{"formula": "amorphous InGaZnO₄ generated with a cooling rate of 270 K/ps", "case": "O atom (bonded to 3 In and 1 Zn at 2.05 to 2.24 Å), no defects, quench #8", "xc": "LAK on r2SCAN geometries", "remark": "such values missed their lab check; a learned potential made the glass; the sign means little, as η is near 1", "¹⁷O QCC (C_Q) [MHz]": -2.27}